{"formula": "low-density amorphous InGaZnO4 (5.53 g/cm³)", "case": "Ga atom (bonded to 4 O; to 5 O without the defect; 3.59 Å from the defect) at interstitial H (charge -1; as H on metal; nearest metals In at 1.9 Å, In at 2.3 Å, Ga at 3.2 Å, In at 3.2 Å and In at 3.3 Å)", "xc": "HSE06 on r2SCAN geometries", "remark": "such values missed their lab check; a learned potential made the glass; usually not the lowest form at this charge", "C_Q(⁷¹Ga) [MHz]": 17.7}
{"formula": "amorphous indium gallium zinc oxide with an atomic ratio of In:Ga:Zn = 1:3:2", "case": "Ga atom (bonded to 5 O; 3.95 Å from the defect) at interstitial H (charge -1; as H on metal; nearest metals In at 1.8 Å, Ga at 2.7 Å, Ga at 2.7 Å, Zn at 2.8 Å and Zn at 2.9 Å)", "xc": "DFT (r2SCAN)", "remark": "such values missed their lab check; a learned potential made the glass; usually not the lowest form at this charge", "C_Q(⁷¹Ga) [MHz]": 22.6, "EFG tensor asymmetry": 0.14}
{"formula": "a-Ga2O3", "case": "Ga atom (bonded to 4 O; 2.42 Å from the defect) at interstitial H (charge -1; as a hydroxyl; nearest metals Ga at 2.4 Å, Ga at 2.7 Å, Ga at 2.8 Å, Ga at 2.9 Å and Ga at 3.1 Å)", "xc": "DFT (r2SCAN)", "remark": "such values missed their lab check; a learned potential made the glass; metals trap two of the electrons, and in HSE06 such forms are almost never as stable as charge +1", "C_Q(⁷¹Ga) [MHz]": -27.0, "EFG tensor asymmetry": 0.87}
{"formula": "amorphous indium gallium zinc oxide with an atomic ratio of In:Ga:Zn = 1:2:1", "case": "Ga atom (bonded to 5 O at 1.83 to 2.14 Å), defect-free, quenched sample 3", "xc": "r2SCAN with semicore states", "remark": "such values missed their lab check; a learned potential made the glass", "C_Q(⁷¹Ga) [MHz]": -27.7}
{"formula": "amorphous In-Ga-Zn oxide (In:Ga:Zn = 1:1:4)", "case": "Ga atom (bonded to 4 O at 1.82 to 1.86 Å), defect-free, quenched sample 1", "xc": "LAK on r2SCAN geometries", "remark": "such values missed their lab check; a learned potential made the glass", "C_Q(⁷¹Ga) [MHz]": -12.0}
{"formula": "amorphous indium gallium zinc oxide with an atomic ratio of In:Ga:Zn = 3:1:2", "case": "Ga atom (bonded to 5 O at 1.86 to 2.12 Å), defect-free, quenched sample 6", "xc": "HSE06 on r2SCAN geometries", "remark": "such values missed their lab check; a learned potential made the glass; the sign means little, as η is near 1", "C_Q(⁷¹Ga) [MHz]": 9.7}
{"formula": "amorphous indium gallium zinc oxide with an atomic ratio of In:Ga:Zn = 1:4:1", "case": "Ga atom (bonded to 4 O; 3.35 Å from the defect) at an O vacancy (charge +2; the missing O was bonded to 1 In and 2 Ga; nearest metals Ga at 2.6 Å, In at 2.7 Å, Ga at 3.1 Å, Ga at 3.3 Å and Zn at 3.4 Å)", "xc": "HSE06 on r2SCAN geometries", "remark": "such values missed their lab check; a learned potential made the glass; includes a lasting rearrangement of the glass", "C_Q(⁷¹Ga) [MHz]": -10.7}
{"formula": "amorphous In-Ga mixed oxide with a molar In-to-Ga ratio of 2:1", "case": "Ga atom (with a share of the trapped electrons; neighbours O at 1.84, 1.90 and 1.96 Å; nearest metal In at 2.68 Å; 4.01 Å from the defect) at interstitial H (charge -1; as a hydroxyl; nearest metals In at 2.5 Å, Ga at 2.5 Å, In at 2.6 Å, In at 2.6 Å and In at 2.9 Å)", "xc": "DFT (r2SCAN)", "remark": "such values missed their lab check; a learned potential made the glass; it may ionize in a larger cell; metals trap two of the electrons, and in HSE06 such forms are almost never as stable as charge +1; includes a lasting rearrangement of the glass; the sign means little, as η is near 1", "C_Q(⁷¹Ga) [MHz]": -15.4, "EFG tensor asymmetry": 0.90}
{"formula": "amorphous Ga-Zn oxide (Ga:Zn = 5:1)", "case": "Ga atom (bonded to 4 O; to 5 O without the defect; 2.20 Å from the defect) at an O vacancy (charge +2; the missing O was bonded to 4 Ga; nearest metals Ga at 1.9 Å, Ga at 2.1 Å, Ga at 2.2 Å, Ga at 2.4 Å and Ga at 3.6 Å)", "xc": "HSE06 on r2SCAN geometries", "remark": "such values missed their lab check; a learned potential made the glass", "C_Q(⁷¹Ga) [MHz]": 24.3}
{"formula": "amorphous In-Ga mixed oxide with a molar In-to-Ga ratio of 1:2", "case": "Ga atom (bonded to 5 O; to 4 O without the defect; 2.71 Å from the defect) at interstitial H (charge +1; as a hydroxyl; nearest metals Ga at 2.3 Å, In at 2.5 Å, In at 2.5 Å, Ga at 2.7 Å and Ga at 2.9 Å)", "xc": "DFT (r2SCAN)", "remark": "such values missed their lab check; a learned potential made the glass", "C_Q(⁷¹Ga) [MHz]": -18.3, "EFG tensor asymmetry": 0.21}
{"formula": "amorphous indium gallium zinc oxide with an atomic ratio of In:Ga:Zn = 2:1:1", "case": "Ga atom (bonded to 4 O; 3.70 Å from the defect) at interstitial H (charge -1; as H on metal; nearest metals Ga at 1.9 Å, In at 2.0 Å, Zn at 2.5 Å, In at 3.0 Å and In at 3.1 Å)", "xc": "LAK on r2SCAN geometries", "remark": "such values missed their lab check; a learned potential made the glass; usually not the lowest form at this charge", "C_Q(⁷¹Ga) [MHz]": 15.6}
{"formula": "amorphous In-Ga mixed oxide with a molar In-to-Ga ratio of 1:5", "case": "Ga atom (bonded to 5 O; 3.49 Å from the defect) at interstitial H (charge +1; as a hydroxyl; nearest metals Ga at 2.3 Å, Ga at 2.6 Å, Ga at 2.6 Å, Ga at 2.7 Å and Ga at 2.9 Å)", "xc": "DFT (r2SCAN)", "remark": "such values missed their lab check; a learned potential made the glass", "C_Q(⁷¹Ga) [MHz]": 9.4, "EFG tensor asymmetry": 0.59}